{"formula": "trigonal Cd7HgS8", "sg": "P3m1", "case": "neutral S vacancy (V_S) (site 8 of 8), vs. pure elements, 48 atoms/cell", "xc": "r2SCAN+rVV10", "E_f [eV]": 2.29}
{"formula": "Al4TiGeO10", "sg": "Amm2", "case": "neutral Ti-on-Al antisite (site 2 of 2), 48-atom cell, from the pure elements", "xc": "GGA-PBEsol", "E_f [eV]": 0.67}